First-principles data

[MACE-MPA-0 (machine-learned potential)] tetragonal TiVO4 [P-421m]: elastic stiffness c44 = 89.47 GPa
[MACE-MPA-0 (machine-learned potential)] (11-20)-oriented hexagonal ZrNbN2 surface [P-6m2], 4.6 Å film: γ_surf = 2.2 J/m2
[GGA-PBE] (100)-oriented monoclinic W2MoSi6 surface [C2/m], 17.8 Å film: work function Φ = 4.7 eV
[MACE-MPA-0 (machine-learned potential)] hexagonal Hf3As2S3 [P-62m], neutral vacant As site, 24-atom cell, from the pure elements: energy of formation = 2.0 eV
[r²SCAN] orthorhombic YIn2N3 [Cmcm]: calculated VBM–CBM gap = 0.9 eV
[revPBE] trigonal Cd6S3Te2Se [P31m]: calculated VBM–CBM gap = 0.4 eV
[HSEsol] monoclinic ScSbSTe2 [Cm], nanosheet, 1 layer (remark: doubtful): ionization energy = 5.3 eV
[MACE-MPA-0 (machine-learned potential)] monoclinic ordered In1.5Al0.5O3 [Cm]: bulk elastic modulus = 110 GPa